[DFT-r2SCAN] La3Rh2In3 [P-1], neutral In vacancy (3-fold site), 32-atom cell: average displacement of first-nearest-neighbor atoms away from the defect site = -0.140 Å, maximum host-atom displacement = 0.211 Å